| Formula | System | Functional | Remark | Adsorption energy of the reacted state relative to the gas-phase molecule (negative if exothermic) [eV] |
|---|---|---|---|---|
| Si2Cl6 on AlN(0001) terminated by a 3:1 mix of NH2 and NH3 on the top Al atoms | coverage 1.00 per nm², reacted: split into Si2NH2Cl5 (with NH2 from the surface, unbound) and Cl (on Al), 1 Si-Cl bond opened | HSE06-D3//r2SCAN+rVV10 | not checked against measurements; the slab has an unscreened polarization field; other products may be lower | -1.62 |
| HBr on the bare Ta-terminated θ-TaN(0001) surface | coverage 1.12 per nm², reacted: split into Br (on Ta) and H (on Ta), 1 Br-H bond opened | rev-vdW-DF2 | the same calculation in r2SCAN+rVV10 missed its lab check; the surface is metastable, as it has a lower form; other products may be lower | -4.21 |
| CF2/Cl/Si0.5Ge0.5(100)-(2×1) with 1 ML Cl, i.e. one Cl per surface dimer atom | coverage 0.82 per nm², reacted: its C on 1 Ge and 1 Si, inserted into a surface bond, and in the surface 1 Ge-Si bond opened | ωB97M-V//r2SCAN+rVV10 | not checked against measurements; one random arrangement of the alloy; other products may be lower | -2.03 |
| H2O on clean amorphous InGaZnO4 | coverage 0.86 per nm², reacted: split into OH (on Ga and In) and H (on O), 1 O-H bond opened | r2SCAN+rVV10 | not checked against measurements; one small patch, and a learned potential made the glass; other products may be lower | -1.55 |